Computed values

1. LuIn<sub>2</sub>BiTe<sub>4</sub> (No. 10), constrained to the LaIn<sub>2</sub>BiTe<sub>4</sub> lattice: DFT (PBEsol) calculated band gap 0.00 eV
2. La<sub>2</sub>Sc<sub>4</sub>P<sub>2</sub>S (No. 8): HSE12s calculated band gap 0.00 eV
3. BaLiBi (P63/mmc), +5.4% shear strain between [0001] and [1-100]: GW (G0W0@HSE06) calculated band gap 1.29 eV
4. ZrSi4C5 (P3m1): GFN1-xTB (tight binding) calculated band gap 0.89 eV
5. ordered Al<sub>0.5</sub>Ga<sub>0.5</sub>N (No. 156), ε_[0001] = +1.2%, uniaxial: DFT (PBEsol) calculated band gap 2.73 eV
6. NaHg (No. 221): WC calculated band gap 0.00 eV
7. C6H12AgN2O8 (P-1), (001) in-plane biaxial strain of -2.4%: HSE06+D3(BJ) calculated band gap 0.00 eV
8. CaTiNb2O8 (I-4m2), on the lattice of CaZrNb2O8: hybrid DFT (HSE06) calculated band gap 3.18 eV
9. Pb5HgSSe5 (R3): M05-2X calculated band gap 3.31 eV
10. ScCa<sub>2</sub>TaO<sub>6</sub> (No. 123): AM05 calculated band gap 1.96 eV
11. SbSeBr (No. 156): DFT-LDA calculated band gap 0.87 eV; vs measured: SbSeBr (SbSI type, Pnma): band gap 1.84 eV
12. B<sub>5</sub>P<sub>2</sub>AsSb<sub>2</sub> (No. 5): hybrid DFT (HSE06) calculated band gap 1.68 eV
13. Ge<sub>3</sub>AsO<sub>4</sub>F<sub>3</sub> (No. 146): hybrid DFT (HSE06) calculated band gap 5.23 eV
14. CuGaSi2O6 (R3), at 20 GPa: DFT-LDA calculated band gap 1.20 eV
15. Fe3Ge (Fm-3m), spins ferromagnetic: DFT (PBEsol) calculated band gap 0.00 eV
16. Mn<sub>2</sub>CrGeS<sub>6</sub> (No. 146), ε_[0001] = +3%, uniaxial: optB88-vdW calculated band gap 0.00 eV
17. SnGe11 (C222), -1% biaxial strain in the (010) plane: DFT (r2SCAN) (remark: doubtful: the gap is so narrow that the bands may be crossed or inverted) calculated band gap 0.06 eV
18. MnGa<sub>2</sub>SbO<sub>8</sub> (No. 65): DFT-LDA calculated band gap 0.00 eV
19. V<sub>3</sub>B<sub>4</sub> (No. 71), ε_[001] = +3%, uniaxial: HSEsol calculated band gap 0.00 eV
20. Nb<sub>2</sub>Ru<sub>5</sub> (No. 166), constrained to the Mo<sub>2</sub>Ru<sub>5</sub> lattice: DFT (PBEsol) calculated band gap 0.00 eV
21. Ti<sub>2</sub>TaMoC<sub>3</sub> (No. 2): r²SCAN+D3(BJ)+SOC calculated band gap 0.00 eV
22. MgHfO<sub>3</sub> (No. 148): hybrid DFT (HSE06) calculated band gap 6.79 eV
23. Ni<sub>2</sub>AgCu<sub>5</sub> (No. 25), ε_[100] = -3%, uniaxial: HISS calculated band gap 0.00 eV
24. AlVO<sub>4</sub> (No. 141), constrained to the ScVO<sub>4</sub> lattice: hybrid DFT (HSE06) calculated band gap 4.09 eV
25. FrK<sub>2</sub>NbO<sub>4</sub> (No. 121), +4.5% shear, axes [110] and [001]: DFT (PBEsol) calculated band gap 3.69 eV
26. Zn<sub>2</sub>AuGaSe<sub>4</sub> (No. 38): DFT (r2SCAN) calculated band gap 0.00 eV
27. BeCd<sub>5</sub>S<sub>4</sub>Te<sub>2</sub> (No. 156): hybrid DFT (HSE06) calculated band gap 0.66 eV
28. GeC (No. 194), ε_[0001] = -1.2%, uniaxial: GW (G0W0@HSE06) calculated band gap 0.96 eV
29. ZnGa<sub>2</sub>SnO<sub>6</sub> (No. 146), ε_[11-20] = +1%, uniaxial: hybrid DFT (HSE06) calculated band gap 3.70 eV
30. Ti2Ir (Fd-3m): DFT-LDA calculated band gap 0.00 eV
31. MgHf<sub>3</sub>Pt<sub>2</sub> (No. 123): DFT-LDA calculated band gap 0.00 eV
32. Cd<sub>2</sub>GeSe<sub>4</sub> (No. 121): GLLB-SC calculated band gap 2.49 eV